## clean (110) facet of W, (cyclopentadienyl)tris(dimethylamido)zirconium adsorbed on a full inhibitor layer of aniline (bound by aniline → C6H6N* + ½ H2; 2.7 per nm²), less one molecule per cell,, 1.48 nm² cell
r2SCAN+rVV10 results
d_min(C_molecule–W_surface): 2.15 Å
elevation of the precursor's Zr above the highest non-hydrogen atom of the undisturbed layer: 1.9 Å
net Bader charge on the adsorbed molecule: -1.17 e